## BiSb<sub>3</sub>Se<sub>2</sub>Te<sub>4</sub> [Cm], free-standing 2D crystal, 1 layer
DFT-LDA results
electron affinity: 4.6 eV

## Al<sub>2</sub>NP(11-20) slab [R3m], 5.2 Å film
HSE06+D3(BJ) results
electron affinity: 4.1 eV

## SrCaTi<sub>2</sub>O<sub>6</sub>(100) slab [I-42m], 10.8 Å film
HSE06 hybrid DFT results
electron affinity: 3.1 eV

## In<sub>5</sub>NAs<sub>4</sub>(11-20) slab [R3m], 8.5 Å film
r2SCAN meta-GGA results
electron affinity: 4.5 eV

## bismuth telluride [R-3m], free-standing 2D crystal, 1 layer
DFT-LDA results
electron affinity: 4.6 eV
experimental value: Bi2Te3 (R-3m): electron affinity = 5.2 eV

## 3R-molybdenum diselenide, free-standing 2D crystal, 3 layers
HSE06@PBE results
remark: doubtful
electron affinity: 3.6 eV

## wurtzite Si<sub>0.5</sub>Ge<sub>0.5</sub>(10-10) slab [P6<sub>3</sub>mc], 16.9 Å film, hydrogen-capped
DFT (PBEsol) results
electron affinity: 3.7 eV

## zirconia(100) slab [Pca2<sub>1</sub>], 7.9 Å film
DFT-LDA results
electron affinity: 4.1 eV
experimental value: ZrO2 (phase not stated): electron affinity = 2.5 eV

## YAlN<sub>2</sub>(11-20) slab [P3m1], 5.2 Å film
DFT (PBEsol) results
electron affinity: 2.4 eV

## ScFeCl<sub>6</sub>, free-standing 2D crystal
HSE03 results
electron affinity: 5.8 eV

## 2H-copper aluminum oxide(11-20) slab [P6<sub>3</sub>/mmc], 4.3 Å film
DFT (PBE) results
electron affinity: 3.4 eV

## WMoSe<sub>3</sub>Te [Pmn2<sub>1</sub>], free-standing 2D crystal, 1 layer
r2SCAN+rVV10 results
remark: doubtful
electron affinity: 4.0 eV

## SnGeSb<sub>4</sub>Te<sub>8</sub> [C2/m], free-standing 2D crystal, 2 layers
HSE06@PBE results
electron affinity: 4.1 eV

## roquesite (copper indium sulfide), (110) surface plane, 7.8 Å film
DFT (PBEsol) results
electron affinity: 4.4 eV
experimental value: CuInS2 (chalcopyrite, I-42d): electron affinity = 4.04 eV

## tantalum pentoxide(010) slab [Pmmn], 6.5 Å film
PBE0@PBE results
electron affinity: 2.7 eV
experimental value: Ta2O5 (phase not stated): electron affinity = 3.3 eV

## HfMoO<sub>5</sub>(010) slab [Cm], 3.8 Å film
r2SCAN meta-GGA results
electron affinity: 4.2 eV

## BaCdPF(100) slab [P4/nmm], 10.9 Å film
r2SCAN meta-GGA results
electron affinity: 2.5 eV

## Sn<sub>4</sub>GeSeTe<sub>4</sub>(11-20) slab [R3m], 8.8 Å film
DFT-LDA results
electron affinity: 4.3 eV

## GaPO4 [I-4], (100) surface, 4.9 Å film
r2SCAN meta-GGA results
electron affinity: 5.0 eV

## hexagonal-diamond germanium(10-10) slab, 6.9 Å film, hydrogen-capped
DFT (PBEsol) results
electron affinity: 3.6 eV

## lead selenide [Cmcm], free-standing 2D crystal, 1 layer
DFT-LDA results
electron affinity: 3.6 eV
experimental value: PbSe (Fm-3m): electron affinity = 4.2 eV

## ordered Ga<sub>0.5</sub>Al<sub>0.5</sub>N(11-20) slab [P3m1], 7.9 Å film
HSE06@PBE results
electron affinity: 3.3 eV

## hafnium silicate(010) slab [Cmmm], 6.6 Å film
HSE06@PBE results
electron affinity: 4.6 eV

## gallium arsenide, thin film exposing the (110) face, about 8 Å thick, with P for the outermost As
MS2 results
electron affinity: 4.1 eV

## indium arsenide, thin film exposing the (110) face, about 11 Å thick, with Sb for the outermost As
DFT (PBE) results
electron affinity: 3.9 eV

## CdSnTe<sub>2</sub>(11-20) slab [R-3m], 4.4 Å film
DFT (PBE) results
electron affinity: 4.1 eV

## ZnSnCTe(11-20) slab [R3m], 3.8 Å film
DFT-LDA results
electron affinity: 4.6 eV

## silver nitrite [Imm2], free-standing 2D crystal, 3 layers
DFT-LDA results
electron affinity: 6.0 eV

## ordered In<sub>0.8</sub>Al<sub>0.2</sub>As(100) slab [I-4m2], 6.4 Å film
r2SCAN meta-GGA results
electron affinity: 4.6 eV

## antimony trisulfide [R-3m], free-standing 2D crystal, 3 layers
HSE06@PBE results
electron affinity: 5.0 eV

## 1T-hafnium disulfide [P-3m1], free-standing 2D crystal, 3 layers
HSE06@PBE results
electron affinity: 4.9 eV

## ordered Zn<sub>0.75</sub>Cd<sub>0.25</sub>Cl<sub>2</sub> [R-3m], free-standing 2D crystal, 2 layers
DFT-LDA results
electron affinity: 3.6 eV